Computed values

Within transition-state theory on ωB97M-V//r2SCAN+rVV10, tricarbonyl(2,3-dimethylbutadiene)ruthenium adsorbed on a full inhibitor layer of bis(dimethylamino)dimethylsilane (bound by SiMe2(NMe2)2 + H* → SiC4H12N* + C2H7N; 2.1 per nm²), less one molecule per cell, on a-SiO<sub>2</sub> (4.1 OH/nm²) (1.45 nm² slab cell, gas phase at 10 Pa) (remark: not checked against measurements; one patch of a glass that a learned potential made; the reference layer relaxed to a lower form; the slab has a lower form; with estimated vibrations) is found to have a log10(equilibrium coverage) of the molecularly adsorbed species at 250 °C, as a fraction of sites and with reactions neglected of -8.0.